We ran LAK on r2SCAN geometries on an In atom (bonded to 5 O; 3.68 Å from the defect) at an O vacancy holding one H (charge -1; as H on metal; the missing O was bonded to 3 Ga; nearest metals Ga at 1.8 Å, Ga at 1.8 Å, Ga at 2.0 Å, Ga at 3.3 Å and Ga at 3.6 Å) in a-In-Ga-O (cation ratio In:Ga = 1:5) (remark: such values missed their lab check, which had only other elements; a learned potential made the glass; metals trap two of the electrons, and in HSE06 such forms are almost never as stable as charge +1) and found that its ¹¹⁵In NMR quadrupolar coupling parameter C_Q is -273 MHz.
We ran DFT (r2SCAN) on Al/Mo co-doped tetragonal Hf0.5Zr0.5O2 (P42/nmc) with 12.5% Al and 6.25% Mo on the cation sites (cell and ions relaxed to zero stress, single Hf13Zr13Al4Mo2O64 SQS cell) (remark: not checked against measurements; the tetragonal cell is distorted, and is tetragonal only on average) and found that its shortest cell edge in the pseudocubic setting is 5.032 angstrom, its intermediate pseudocubic lattice parameter is 5.049 angstrom and its longest pseudocubic axis is 5.242 angstrom.
When a free-standing (111) slab, 0.61 nm thick, of cobalt disilicide (CoSi2) (space group No. 225) (6 atomic layers, Si termination top and bottom, bulk-truncated d12(Si–Co) = 0.77 Å, ordered F adatoms (8.2 nm⁻²) on the top face only, 300 K, I ∥ [10-1]) is calculated with RPBE on rescaled r2SCAN geometries (remark: not checked against measurements), the width-normalized ballistic conductance at ΔEF = +0.1 eV is 3.94 G₀/nm and the width-normalized ballistic conductance at ΔEF = +0.2 eV is 4.37 G₀/nm.
When the dissociation of adsorbed Mo(NH2)I4 into adsorbed Mo(NH2)I3 and I on Mo/N-terminated β-Mo2N(001) is calculated with harmonic transition-state theory on rev-vdW-DF2 (remark: this method missed its lab check on barriers; close to its periodic image, so may depend on the cell's size; no saddle, as the path falls straight to the products), the log10 of the forward rate constant in s⁻¹ at 200 °C is 11.5, the log10 of the forward rate constant in s⁻¹ at 300 °C is 11.8 and the log10 of the forward rate constant in s⁻¹ at 400 °C is 11.9.
When a Cl atom (in Cl4Si2; bonded to Si; one of 3 alike) of reacted Si2Cl6 (split into Cl4Si2 (on Cu and O) and 2 × Cl (on Cu)) on bare Cu2O(111) (coverage 0.81 per nm²) is calculated with PBEsol ΔSCF on r2SCAN+rVV10 geometries (remark: not checked against measurements; another termination may be more stable; the surface is metastable, as it has a lower form; other products may be lower), the chemical shift ΔEb of the chlorine 2p3/2 binding energy relative to chlorine bonded to silicon in Si2Cl6 vapour is -1.59 eV.
When a bilayer of GaSe-type Ga2SeTe (Se-Ga-Ga-Te from the bottom) in AbbA BaaB stacking (bottom-up stacking notation, uppercase anions) is calculated with optB86b-vdW (remark: not checked against measurements; sensitive to the choice of valence shells), the interlayer distance between facing atomic planes is 3.348 angstrom.
We ran LAK on r2SCAN geometries on an O atom (neighbours Ga at 1.85 Å (which has 4 O), Ga at 1.87 Å (3 O), Zn at 1.93 Å (4 O); 2.94 Å from the defect) at an O vacancy holding one H (charge -1; as H on metal; the missing O was bonded to 3 Ga; nearest metals Ga at 1.7 Å, Ga at 1.8 Å, Ga at 2.2 Å, Zn at 2.9 Å and Ga at 3.1 Å) in a-Ga-Zn-O (cation ratio Ga:Zn = 2:1) (remark: such values missed their lab check; a learned potential made the glass; metals trap two of the electrons) and found that its ¹⁷O quadrupolar coupling constant C_Q is 4.50 MHz and its electric field gradient asymmetry parameter is 0.51.
When the gas-phase dissociative ionization e⁻ + MoCpMe2 → MoCpMe⁺ + CH3 + 2 e⁻ is calculated with CCSD(T)//ωB97X-D3(BJ) (remark: not checked against measurements; a ground state's spin is unsure), the 0 K thermochemical limit for the reaction is 8.54 eV.
When CHCOH adsorbed on Al/Ru-terminated RuAl(110) is calculated with r2SCAN+rVV10//rev-vdW-DF2 (remark: the same calculation in rev-vdW-DF2 missed its lab check on binding energies; the slab's lower magnetic state isn't used), the ΔG of adsorption at 200 °C and a pressure of 10 Pa, harmonic adsorbate model is -2.35 eV, the ΔG of adsorption at 300 °C and a pressure of 10 Pa, harmonic adsorbate model is -2.07 eV and the ΔG of adsorption at 400 °C and a pressure of 10 Pa, harmonic adsorbate model is -1.79 eV.
We ran ωB97M-V/SMD//B3LYP-D4 on the aqueous oxidation of the Si-Sb bond of SiH2(OH)-SbH2 (a cluster model of antimony-doped silicon) by peracetic acid (3 extra explicit H2O, [etchant] = 1 M, multistep oxidation, not the lowest path found) (remark: this method missed its lab check) and found that its free energy of activation ΔG_act (25 °C, max. rise from reactants or any prior minimum) is 91.1 kJ mol⁻¹.
We ran HISS on a Si vacancy near the interface of pseudomorphic Si0.5Ge0.5 on Si(001) (Si0.5Ge0.5 side of interface 1, d = 2.1 Å, NN = 1 Ge + 3 Si) (remark: one site in one model; the same calculation in HSE06 missed its lab check) and found that its U_eff (q = -1) is 0.42 eV.
When an O atom (bonded to 1 Ga and 2 Zn at 1.85 to 2.03 Å) in amorphous In-Ga-Zn oxide (In:Ga:Zn = 1:3:6) (defect-free, quenched sample 8) is calculated with LAK on r2SCAN geometries (remark: such values missed their lab check; a learned potential made the glass), the ¹⁷O quadrupolar coupling constant C_Q is 5.31 MHz.
When the (Hf(Al)–H(i)) defect complex in α-alumina (space group No. 167) (+1 charge state, S = 1/2, symmetry close to C1) is calculated with DD-PBE0 on HSE06 geometries (remark: this charge is never the stable one), the total spin population on the Al atoms is 0.00 electrons, the total spin population on the H atoms is 0.59 electrons, the total spin population on the Hf atoms is 0.07 electrons and the total spin population on the O atoms is 0.33 electrons.
When an O atom (bonded to 2 Si at 1.64 to 1.75 Å with an angle of 106°; 3.0 Å from the defect's centre; 2.1 Å into the amorphous SiO2 from the interface) at interstitial H (charge -1; 1.2 Å into the amorphous SiO2 from the interface) in a stack of SiO2 on 4H-SiC(1-100) is calculated with HSE06 ΔSCF (remark: atoms' shifts narrowly missed their lab check; one small model of the interface; its carriers may lie in a trap of the stack's own; atoms move off their sites; the H stays a proton, with its electrons on the stack's own atoms), the O 1s chemical shift from the average binding energy in the bulk-like region of the amorphous SiO2 in the absence of the defect is -2.46 eV.
We ran hybrid DFT (HSE06) on Re on Si's site in α-quartz SiO2 (space group P3221) (charge +2, spin 1/2, about C2 symmetry, nucleus: O with 1 Si at 1.73 Å and 1 Re at 1.77 Å, 1.77 Å from the atom with the most spin, mean of 2 alike) and found that its p contribution to the site's PAW-sphere spin magnetisation is 0.069 electrons.
We ran ωB97M-V//ωB97X-D3(BJ) (ωB97X-V for some structures) on the homogeneous gas reaction in which MoBr4 oxidatively adds CH3CH2I to afford Mo(C2H5)Br4I (remark: this method missed its lab check on activation energies; spin-contaminated; backside and radical paths weren't searched) and found that its enthalpy of the singlet transition state relative to the separated reactants at 298 K is 180.1 kJ mol⁻¹.
We ran HSE06-D3(BJ)//r2SCAN+rVV10 on the reaction Hf* + F* + Zn(C2H5)2(g) → Hf(C2H5)* + ZnF(C2H5)(g) at a top Hf atom (originally bonded to 6 F; already out on the surface, 6.3 Å from its lattice site) on fluorinated (-111) facet of m-HfO2 carrying 18.3 F per square nanometre (rebuilt surface geometry, in-plane cell area 1.31 nm²) (remark: not checked against measurements; the surface has many rebuilt forms, and lower ones may exist; the surface is metastable, as it has a lower form) and found that its ligand uptake energy (negative = exothermic) is 1.03 eV.
When one impact of a neutral 25 eV He atom on clean Si(100)-p(2×2) asymmetric-dimer surface after addition of 13.5 F/nm² (perpendicular impact on a slab at 0 K, lateral offsets of 0.72 Å from F lying 1.0 Å above the uppermost host atom and 1.81 Å from Si lying 0.2 Å below it, depth positive below that atom) is calculated with r2SCAN molecular dynamics (remark: one trajectory, not a mean), the distance between the projectile and the closest atom at time 77.1 fs is 3.19 angstrom.
When S trapped at a vacancy of Si in IrSi (space group Pnma) (S next to 6 Ir and 2 Si, including the vacancy's formation, S taken from H2S with release of H2, removed Si referred to the pure element) is calculated with r2SCAN+rVV10 on rescaled r2SCAN geometries (remark: not checked against measurements), the solution energy without ZPE correction is 1.94 eV and the solution energy E_sol with r²SCAN ZPE is 1.85 eV.
We ran DFT (PBEsol) on the band of the Ge-H stretch of GeH bonded to three Ge (one mode per cell) at the reacting site after the step SiH4(g) → SiH3* + H* (at the two atoms of one dimer (bare Ge and bare Ge)) on otherwise Cl-covered Ge(001)-2×1 (2.6 nm² cell) (remark: not checked against measurements; the product may have lower forms) and found that its integrated IR absorption intensity per cell, polarised along the surface normal is 3.2 km/mol.
When Mg-doped GaP (F-43m, 3.9×10²⁰ cm⁻³, 1.56% of Ga sites substituted) (periodically repeated neutral dopants, lattice constants fixed at the undoped r2SCAN values, no SOC) is calculated with DFT (r2SCAN) (remark: the same calculation in HSE06 missed its lab check), the calculated carrier-induced bandgap shift at matched hole density (undoped host, uniform neutralising background) is 0.012 eV, the hole optical effective mass (undoped host, same hole concentration, jellium background) is 0.441 m₀ and the unscreened plasma frequency ħω_p (undoped host, same hole density, compensating jellium) is 1.10 eV.
When Mg diffusion along the Σ5 (210)[001] symmetric tilt grain boundary in bcc Mo is calculated with DFT (r2SCAN) (remark: this method missed its lab check), the ΔE_sub of Mg relative to the most stable Mg state there is 0.00 eV, the excess energy of the Mg_Mo–V_Mo defect complex over the most favorable Mg state there is 0.56 eV and the relative energy of the Mg interstitial or interstitialcy, referenced to the most stable Mg state there is 2.20 eV.
We ran ωB97M-V/SMD//B3LYP-D4 with no outer waters on the [Co(C2H6NO)(H2O)4]²⁺ complex in water (octahedral, singlet, ligand bound by 1 alcohol O and 1 amine N; ligand, in any protonation state: ethanolamine) and found that its Wiberg bond order between cobalt and the ligand's alcohol oxygen is 0.60, its Co–N(amino) WBI is 0.51, its smallest Co–O(water) Wiberg bond index (WBI) is 0.23 and its max. WBI(Co–OH2) is 0.33.
When the (Cu(Ga)–Si(Ga)) defect complex in cubic gallium arsenide (most stable configuration of each charge state) is calculated with DFT (r2SCAN), the min eig(Pij), elastic dipole tensor, q = -1, EF − E_VBM = 0 (positive for expansion) is -4.1 eV, the intermediate principal value of the elastic dipole tensor (positive = expansive) for charge state -1, Fermi level at the VBM is -3.8 eV and the elastic dipole tensor, max. principal value (q = -1, EF at VBM, > 0 for expansion) is -3.8 eV.